Task: estimate the MACE-MPA-0 (machine-learned potential) result for Hf4C3O [Cmmm] (remark: without LO-TO splitting).
Answer: highest optical phonon frequency at Γ 622 cm^-1

Q: What does MACE-MPA-0 (machine-learned potential) give for TaNb2W4Ru [R-3m] (remark: without LO-TO splitting)?
A: The highest optical phonon frequency at Γ is 219 cm^-1.

Task: estimate the PBEsol result for Mo3Pt4Co [Cmm2] (remark: without LO-TO splitting).
Answer: highest optical phonon frequency at Γ 221 cm^-1

Q: What does PET-OMat-S (machine-learned potential) give for AgPd2Sn4 [R-3m] (remark: without LO-TO splitting)?
A: The highest optical phonon frequency at Γ is 169 cm^-1.

Task: estimate the vdW-DF result for HgMgTe2 [R3m] (remark: without LO-TO splitting).
Answer: highest optical phonon frequency at Γ 232 cm^-1

Q: What does PET-MAD-S 1.6 (machine-learned potential) give for SnIn2Se2Te2 [Imm2] (remark: without LO-TO splitting)?
A: The highest optical phonon frequency at Γ is 199 cm^-1.

Task: estimate the PET-OMat-S (machine-learned potential) result for Li2CaGeSe4 [I-42m] (remark: without LO-TO splitting).
Answer: highest optical phonon frequency at Γ 347 cm^-1

Q: What does MACE-MPA-0 (machine-learned potential) give for Mg2Zn2SeTe3 [P-4m2] (remark: without LO-TO splitting)?
A: The highest optical phonon frequency at Γ is 275 cm^-1.

Task: estimate the PBEsol result for SrCu2SnSb2 [P-3m1] (remark: without LO-TO splitting).
Answer: highest optical phonon frequency at Γ 188 cm^-1

Q: What does MACE-MPA-0 (machine-learned potential) give for La2RuGa10 [I4/mmm] (remark: without LO-TO splitting)?
A: The highest optical phonon frequency at Γ is 239 cm^-1.

Q: What does HISS give for VB4 [Immm] (remark: without LO-TO splitting)?
A: The highest optical phonon frequency at Γ is 908 cm^-1.

Task: estimate the PET-OMat-S (machine-learned potential) result for CoPt2Cu [P4/mmm] (remark: without LO-TO splitting).
Answer: highest optical phonon frequency at Γ 232 cm^-1

Q: What does PET-OMAD-S (machine-learned potential) give for Ag5Si3 [C2/m] (remark: without LO-TO splitting)?
A: The highest optical phonon frequency at Γ is 430 cm^-1.

Task: estimate the LDA result for a 2D sheet of ZrS2 (lattice parameters set to SnS2 values) (remark: without LO-TO splitting).
Answer: highest optical phonon frequency at Γ 341 cm^-1

Q: What does PET-OMat-S (machine-learned potential) give for MoAlGe [I4mm] (remark: without LO-TO splitting)?
A: The highest optical phonon frequency at Γ is 306 cm^-1.

Q: What does r2SCAN give for La2Pt4GaAl3 [P-4m2] (remark: without LO-TO splitting)?
A: The highest optical phonon frequency at Γ is 325 cm^-1.

Q: What does PET-MAD-S 1.6 (machine-learned potential) give for KAg2PCl6 [R3] (remark: without LO-TO splitting)?
A: The highest optical phonon frequency at Γ is 386 cm^-1.

Q: What does rVV10 give for C4H10Br2CuN10 [P-1] (remark: without LO-TO splitting)?
A: The highest optical phonon frequency at Γ is 3373 cm^-1.

Task: estimate the rVV10 result for C12H12N2Po2 [P-1] (remark: without LO-TO splitting).
Answer: highest optical phonon frequency at Γ 3112 cm^-1

Task: estimate the PET-OMat-S (machine-learned potential) result for GdCuGe [P63/mmc] (remark: without LO-TO splitting).
Answer: highest optical phonon frequency at Γ 227 cm^-1

Q: What does PET-OMat-S (machine-learned potential) give for KYbSe2 [P63/mmc] (remark: without LO-TO splitting)?
A: The highest optical phonon frequency at Γ is 194 cm^-1.

Q: What does PBEsol give for CuBS2 [P21] (remark: without LO-TO splitting)?
A: The highest optical phonon frequency at Γ is 875 cm^-1.

Q: What does PET-OMat-S (machine-learned potential) give for ZrRhPdAg [Pmmm] (remark: without LO-TO splitting)?
A: The highest optical phonon frequency at Γ is 202 cm^-1.

Task: estimate the PET-OMat-S (machine-learned potential) result for Au2CdPbS4 [Pmn21] (remark: without LO-TO splitting).
Answer: highest optical phonon frequency at Γ 350 cm^-1